According to r2SCAN on HSE06 geometries, a Ca–N defect pair (Ca_{Ga}–N_{O}) in monoclinic Ga₂O₃ (charge +3, spin 1/2, on the O site with 3 Ga at a mean 1.91 Å and the Ga site with 6 O at a mean 2.00 Å, about C1 symmetry, nucleus: Ga with 4 O at 1.78 to 2.02 Å, 2.76 Å from the atom with the most spin) (remark: the isotropic part lacks core polarization; in a test radical the isotropic part was over 25% off the all-electron value) has an isotropic ⁶⁹Ga hyperfine coupling a of 62.9 MHz and an axial ⁶⁹Ga hyperfine coupling b (A∥ = a + 2b) of 6.22 MHz.